First-principles data

Q: What does r2SCAN+rVV10//rev-vdW-DF2 give for the reaction Ru(acac)2(CO)2* → Ru(acac)2(CO)* + CO* on Ru(0001) precovered with 5.7 NH per nm² (1.59 nm² cell, acac: acetylacetonate) (remark: the same calculation in rev-vdW-DF2 missed its lab check on clean surfaces' barriers; any barrier to entering the layer is left out)?
A: The E_TS relative to the gas-phase reactant is -2.69 eV.